DFT results

| crystal | case | functional | remark | quadrupole coupling C_Q of ¹⁷O [MHz] |
|---|---|---|---|---|
| amorphous-phase InGaZnO4 | O atom (bonded to 1 In, 1 Ga and 2 Zn; 2.68 Å from the defect) at interstitial H (charge -1; as H on metal; nearest metals Ga at 1.7 Å, Zn at 1.7 Å, Zn at 2.8 Å, Ga at 3.1 Å and Zn at 3.2 Å) | LAK on r²SCAN geometries | such values missed their lab check; a learned potential made the glass; usually not the lowest form at this charge | -1.86 |